Simulation summary

Compound & Symmetry & Method & Remark & Highest-frequency Γ mode without LO–TO splitting [1/cm] \\
\hline
tetragonal Cd4SbAsBr2 & I-4 & HSE & without LO-TO splitting & 232 \\
tetragonal Ag2CuAsO4 & I-4 & GGA-PBEsol & without LO-TO splitting & 683 \\